First-principles data

Q: What does rev-vdW-DF2 give for the dissociation of adsorbed AlH₃(N(CH₃)₃) into adsorbed AlH₃ and adsorbed N(CH₃)₃ on Rh(111) with 9.9 F nm⁻² preadsorbed (1.01 nm² cell)?
A: The length of the breaking Al-N bond in the transition state is 3.83 Å, the imaginary frequency of the transition state (magnitude, rigid slab) is 37 cm-1, the net charge on the adsorbate at the saddle point (Bader partitioning) is 1.23 e and the ZPE correction to Ea,fwd is -0.13 eV.